First-principles data

Compound	System	Theory	Remark	Result
distorted form of the adsorbate-free c-TaN(100) surface	surface Ta atom (bonded to 5 N, and to C of the adsorbate; 0.5 Å below the adsorbate-free surface's top heavy atom) beside reacted CH3F (split into CH3 (on Ta) and F (on Ta)), 0.65 nm⁻² coverage	r2SCAN on r2SCAN+rVV10 geometries	the thin slab distorts; the surface is metastable, as it has a lower form; other products may be lower	Ta Bader charge (ground state) 1.99 e; QTAIM charge of Ta in the presence of the core hole, including the hole's charge 1.46 e
single Ta adatom on suspended single-layer 1H-MoS2 containing one S vacancy in its upper face, at 6% biaxial tension	landing site when arriving from above	r2SCAN+rVV10	-	Bader charge of Ta 1.15 e; Hirshfeld magnetic moment of Ta 0.01 μB; total spin moment M_tot 1 μB; d_min(Ta–S) 2.45 angstrom; d_min(Ta–Mo) 2.55 angstrom